DFT results

crystal; system; theory; remark; result
Si(100)-(2×1), with one H on each dimer atom; "surface Si atom (bonded to H and 3 Si, and to Cu of the adsorbate; level with the adsorbate-free surface's top heavy atom) beside the adsorbed product of the step Si-H* + Cu(hfac)2 → Si-Cu(hfac)* + Hhfac, coverage 0.85 per nm²"; HSE06 ΔSCF on r2SCAN+rVV10 geometries; "its lab check passed, but had no case like this; the product may have lower forms"; "Si 2p3/2 core ionization energy (relative to the vacuum level of the surface with no adsorbate, calibrated using one experimental peak) 104.28 eV; E_B(Si 2p3/2) − E_B(substrate Si 2p3/2) 0.37 eV"
clean, distorted cubic TaN(100) surface; Si atom (bonded to H and 3 C) of intact adsorbed SiHMe3, adsorption density 0.65 nm⁻²; PBEsol ΔSCF on r2SCAN+rVV10 geometries; "its lab check passed, but had no case like this; the thin slab distorts; the surface is metastable, as it has a lower form; the slab is probably too thin, so it may be 0.4 eV off; at best metastable, as a reacted form is lower; the hole is probably overscreened in this small cell"; Si 2p3/2 binding energy (referenced to the Fermi level, calibrated to one measured line) 101.62 eV
pristine β-Si3N4(0001); "Si atom (in C4H9Si; bonded to 4 C) of reacted SiMe4 (split into C4H9Si (on Si) and 3 × H (on N)), adsorption density 0.67 nm⁻²"; HSE06 ΔSCF on r2SCAN+rVV10 geometries; "its lab check passed, but had no case like this; the surface is metastable, as it has a lower form; other products may be lower"; "Si 2p3/2 core ionization energy (relative to the vacuum level of the surface with no adsorbate, calibrated using one experimental peak) 106.19 eV; E_B(Si 2p3/2) − E_B(substrate Si 2p3/2) -0.62 eV"
Si0.5Ge0.5(100)(2×1) surface with one chlorine atom bonded to each end of every dimer; "surface Si atom (bonded to Cl, Si and 3 Ge; 2.9 Å below the adsorbate-free surface's top heavy atom) beside intact adsorbed pyridine, adsorption density 0.82 nm⁻²"; r2SCAN ΔSCF on r2SCAN+rVV10 geometries; "one random arrangement of the alloy; a bond of the surface opens"; "Si 2p3/2 core ionization energy (relative to the vacuum level of the surface with no adsorbate, calibrated using one experimental peak) 105.84 eV; E_B(Si 2p3/2) − E_B(substrate Si 2p3/2) 0.53 eV; Si 2p3/2 CLS in the initial-state approximation, relative to the substrate peak 0.48 eV; core-hole screening contribution to the Si 2p3/2 BE shift relative to the substrate signal 0.05 eV"